DFT results

Ce-substituted HfO2 (monoclinic, P21/c) with a Ce cation fraction of 12.5%, fully relaxed Hf28Ce4O64 supercell, one special quasi-random structure; r²SCAN+rVV10; effective coordination number around Ce 6.7; mean bond length around Ce 2.251 Å; effective coordination number around Hf 6.7; mean bond length around Hf 2.132 Å; effective coordination number around O 3.4; mean bond length around O 2.144 Å
reaction Co(Cp)* → Co(cyclo[CCHCHCHCH])* + H* on Co(0001); optB88-vdW//rev-vdW-DF2 (remark: the same calculation in rev-vdW-DF2 missed its lab check); activation energy (Ea) relative to the adsorbed reactant state 1.20 eV
gas-phase reaction of Ir(CH2CHCH2)(CO)3 with H2O giving the oxidative-addition product IrH(CH2CHCH2)(OH)(CO)3; transition-state theory with Eckart tunneling on ωB97M-V//ωB97X-D3(BJ) (remark: this method missed its lab check on rates; may be far slower at low pressure); log₁₀ reaction probability per collision (100 °C, high-pressure limit) -29.8; log₁₀ reaction probability per collision (200 °C, high-pressure limit) -24.5; log₁₀ reaction probability per collision (300 °C, high-pressure limit) -21.0; log₁₀ reaction probability per collision (400 °C, high-pressure limit) -18.4
O segregant at the Σ3 (111)[1-10] STGB in bcc Mo, Γ = 1/0.69 atoms/nm²; DFT (r2SCAN) (remark: this method missed its lab check); min E_seg vs. interstitial solute in bulk Mo (E_seg < 0: segregation favored) -2.67 eV
amorphous InGaZnO4 of low density (5.24 g/cm³), O atom (bonded to 1 In and 2 Ga; 2.76 Å from the defect) at an O vacancy (charge 0; the missing O was bonded to 1 Ga and 2 Zn; nearest metals Zn at 1.4 Å, Zn at 1.6 Å, Ga at 1.6 Å, Zn at 3.5 Å and Ga at 3.6 Å); DFT (r2SCAN) (remark: such values missed their lab check; a learned potential made the glass); ¹⁷O quadrupolar coupling constant C_Q 5.32 MHz; quadrupole asymmetry parameter η 0.68
B1-phase GaN with Zn occupying 4.17% and Zr occupying 4.17% of cation sites, fully relaxed Ga44Zn2Zr2N48 supercell, one special quasi-random structure; DFT-LDA (remark: the same calculation in r2SCAN+rVV10 missed its lab check); total energy difference with respect to the wurtzite phase 781.7 meV per formula unit
Cu (Fm-3m), Si-O pair (Si on Cu's site and interstitial O), 108-site supercell, 3.28 Å apart, sharing 3 host neighbours, O beside 6 Cu; RPBE on rescaled r²SCAN geometries (remark: not checked against measurements); pair binding energy (positive when binding is favorable) -0.056 eV
the reaction SiBr* → Br* + Si* on Si-terminated tetragonal MoSi2(112); RPBE//rev-vdW-DF2 (remark: not checked against measurements; the surface itself rearranges); reaction energy at infinite separation of the adsorbed species -0.61 eV